compound	space group	system	functional	result
MnCo2Ni	Pmm2	(110) surface, 6.1 Å film	DFT-PBE	net moment 1.89 μB per atom
Ir1 Mn2 Pd1	C2/m	v(Mn)^{×} center, 32-atom supercell, referenced to the pure elements	DFT-PBEsol	defect formation energy 1.49 eV
δ′-Ti2N	I41/amd	-	DFT (LDA)	density of states within about 0.4 eV of the Fermi level 0.476 states/eV per atom
Cr2 N5 Ti3	C2/m	-	PET-OMat-S (machine-learned potential)	energy of formation -1.25 eV per atom